DFT results

formula & system & method & V/N [Å³/atom] \\
\hline
zinc blende aluminum phosphide & -0.8% biaxial strain in the (001) plane & PBE & 20.8 \\